Computed values

When Li2PtH2 (space group I4/mmm) is calculated with phonons alone in PBEsol, at 300 K, with spin-orbit coupling, the phonon-limited electrical resistivity at 300 K including spin-orbit coupling is 7.50 uOhm cm and the electron MFP at 300 K, SOC included is 39.5 nm.